First-principles data

We ran r²SCAN+rVV10 on a surface O atom (bonded to 2 Hf, and to B of the adsorbate; 0.1 Å below the adsorbate-free surface's top heavy atom) beside intact adsorbed BCl3 on HfO2(001) (monoclinic, hydroxylated, bridging OH at 7.6 nm⁻²) (adsorbed at a surface density of 0.95 × 10¹⁴ per cm²) and found that its bonded O–Hf distance is 2.17 angstrom and its O–B bond length to the adsorbate is 1.41 angstrom.

When wurtzite GaN with 8.33% Be and 8.33% Ge on the cation sublattice (stress-free, single Ga40Be4Ge4N48 special quasirandom structure, collective polarization reversal through the hexagonal-BN-like intermediate) is calculated with r²SCAN+rVV10, the mean anion–cation relative displacement is 1.258 angstrom and the path-averaged dynamical charge of the anion is -2.98 e.

When the complex formed by a tin atom occupying a gallium lattice site and an arsenic-site vacancy in zinc-blende gallium arsenide (spin magnetic moments of 0 and 1 μB in charge states +2 and +1, respectively) is calculated with HSE06 (remark: one charge is never the lowest (negative U)), the offset ΔQ of the potential energy curve minima for charge states +2 and +1 is 5.31 amu^½ Å and the max. atomic displacement, +2/+1 is 0.57 angstrom.

When the aqueous cleavage of the Sn-O bond of Sn(OH)3-OIn(OH)2(H2O) (a cluster model of an oxide of In, Ga, Zn or Sn, such as IGZO or ITO) by H3PO4 (3 further explicit waters, etchant at 1 mol/L, a path on which the metal first binds the new group) is calculated with ωB97M-V/C-PCM//B3LYP-D4 (remark: this method missed its lab check; the metal has fewer neighbors than in many solids, so may react far more easily than its film; the metal may hold too few waters; ωB97M-V's barriers on metals are below measured ones; forms with a further bridge, which can be much lower, were left out), the Gibbs free energy barrier at 25 °C (largest rise from the reactants or any preceding minimum, including off-path minima) is 73.4 kJ/mol and the log₁₀(k_TST/s⁻¹) per bond (25 °C, [etchant] = 1 M) is -0.1.

We ran HSE06 on r²SCAN geometries on an H atom (of a hydroxyl; nearest O at 0.973 and 2.02 Å; its O has In at 2.10 Å (which has 6 O), In at 2.27 Å (6 O), In at 2.48 Å (7 O)) at interstitial H (charge +1; as a hydroxyl; nearest metals In at 2.4 Å, In at 2.4 Å, In at 2.5 Å, In at 2.7 Å and In at 3.5 Å) in In2O3 with an amorphous structure (remark: such values missed their lab check, which had only other elements; a learned potential made the glass; the structure isn't a minimum in HSE06) and found that its ²H QCC (C_Q) is 0.274 MHz and its η_Q is 0.04.

When scission of surface-bound CCCHCHCC into surface-bound CHCHCC and C2 on the Si/Ti termination of Ti5Si3(0001) is calculated with r²SCAN+rVV10//rev-vdW-DF2 (remark: not checked against measurements; run without spin, with rev-vdW-DF2's change with spin added; the program warned about an electronic state; an adsorbed atom has sunk below the surface), the reaction energy for separately adsorbed reactants and products is -2.09 eV.

When an O atom (bonded to 3 Ga; to 1 In and 2 Ga without the defect; 3.47 Å from the defect) at interstitial H (charge +1; as a hydroxyl; nearest metals Ga at 2.3 Å, Ga at 2.7 Å, In at 2.7 Å, Ga at 2.8 Å and Ga at 2.9 Å) in amorphous oxide of In and Ga in the atomic ratio 1:2 is calculated with r2SCAN (remark: such values missed their lab check; a learned potential made the glass; includes a lasting rearrangement of the glass), the C_Q(¹⁷O) is 4.62 MHz and the η_Q is 0.73.

When interstitial carbon (C_i) diffusion in rhodium silicide (space group Pnma) is calculated with RPBE on rescaled r²SCAN geometries (remark: not checked against measurements), the [100] migration barrier ΔE_mig without zero-point vibrational energy (ZPVE) is 1.12 eV and the diffusion barrier along [100] with r2SCAN zero-point correction is 1.08 eV.

When a C atom (in C3H8O2V; bonded to H, O and 2 C) of the adsorbed product of the step O-VO(OiPr)2* → O-VHO(OiPr)* + Me2C=O (earlier: VO(OiPr)3 binds at O-H and loses OiPr as iPrOH) on low-cristobalite SiO2 (101) facet terminated by single silanols at 4.9/nm² (adsorbed at a surface density of 0.61 × 10¹⁴ per cm²) is calculated with r²SCAN ΔSCF on r²SCAN+rVV10 geometries (remark: its lab check passed, but had no case like this; the product may have lower forms), the E_B(C 1s) (adsorbate-free surface E_vac = 0, calibrated to one experimental line) is 292.18 eV.

When the complex formed by a magnesium atom occupying a boron lattice site and an oxygen atom occupying a nitrogen lattice site in h-boron nitride (space group P63/mmc) (at the measured lattice, charge +1, spin 1/2, about Cs symmetry, nucleus: B with 3 N at 1.44 to 1.45 Å, 3.76 Å from the atom with the most spin, mean of 2 alike) is calculated with r²SCAN on HSE06 geometries (remark: in a test radical the isotropic part was over 25% off the all-electron value), the isotropic ¹¹B hyperfine coupling constant is 3.76 MHz and the ¹¹B anisotropic hyperfine constant b (A∥ = a + 2b) is 0.90 MHz.

When Cu in solid solution in Ru2Al3 (space group I4/mmm) (element-rich limits at μ_i = μ_i(pure element) or where a vacancy formation energy reaches zero, other compounds neglected) is calculated with optB86b-vdW on r²SCAN geometries (remark: the same calculation in r2SCAN missed its lab check; this route is in doubt), the Q (V_Ru mechanism, equilibrium, Ru-rich, from the most stable site) is 5.84 eV, the Q (V_Al mechanism, equilibrium, Ru-rich, from the most stable site) is 2.66 eV, the Q (V_Ru mechanism, equilibrium, Al-rich, from the most stable site) is 3.55 eV and the Q (V_Al mechanism, equilibrium, Al-rich, from the most stable site) is 5.95 eV.

We ran rev-vdW-DF2 on the band of the antisymmetric Ru-C stretch of CH bonded to two C and Ru (mixed with the skeletal bend at CH bonded to two C and Ru; 2 modes per cell) at the reacting site after the step RuCp2 → Ru(C5H5)* + C5H5* on Ru(0001) surface with a (2×2) overlayer of O in hcp hollows at 0.25 ML coverage (cell area 1.0 nm²) (remark: another conformer than in r2SCAN+rVV10; the product may have lower forms) and found that its average bond length for the stretching mode is 2.186 angstrom.